Task: estimate the DFT (PBEsol) result for SrLaAuSTe2 (Cmcm).
Answer: aggregate shear-wave velocity V$_{S}$ 1.984 km s⁻¹ and Debye temperature Θ$_{D}$ from the average sound velocity 216.6 K

Task: estimate the PET-MAD-S 1.6 (machine-learned potential) result for Pd$_{3}$CuSr$_{4}$ (Pm).
Answer: aggregate shear-wave velocity V$_{S}$ 1.768 km s⁻¹ and Debye temperature Θ$_{D}$ from the average sound velocity 183.3 K

Task: estimate the MACE-MPA-0 (machine-learned potential) result for BaSrMgS2I2 (I4mm).
Answer: aggregate shear-wave velocity V$_{S}$ 1.995 km s⁻¹ and Debye temperature Θ$_{D}$ from the average sound velocity 209.9 K

Q: What does MACE-MPA-0 (machine-learned potential) give for PdPt3Ni6 (Pm)?
A: The aggregate shear-wave velocity V$_{S}$ is 2.366 km s⁻¹ and the Debye temperature Θ$_{D}$ from the average sound velocity is 336.3 K.

Q: What does DFT (r2SCAN) give for Lu$_{3}$Te$_{2}$SeH$_{3}$ (R32)?
A: The aggregate shear-wave velocity V$_{S}$ is 2.545 km s⁻¹ and the Debye temperature Θ$_{D}$ from the average sound velocity is 322.4 K.

Task: estimate the DFT (PBEsol) result for IrRe$_{3}$Ta$_{4}$ (Pmmm).
Answer: aggregate shear-wave velocity V$_{S}$ 2.562 km s⁻¹ and Debye temperature Θ$_{D}$ from the average sound velocity 339.3 K

Q: What does DFT (r2SCAN) give for GaAlS$_{3}$ (Cc)?
A: The aggregate shear-wave velocity V$_{S}$ is 2.867 km s⁻¹ and the Debye temperature Θ$_{D}$ from the average sound velocity is 327.4 K.

Q: What does EAM (force field) give for TiW2Al9 (Fmmm)?
A: The aggregate shear-wave velocity V$_{S}$ is 2.238 km s⁻¹ and the Debye temperature Θ$_{D}$ from the average sound velocity is 293.5 K.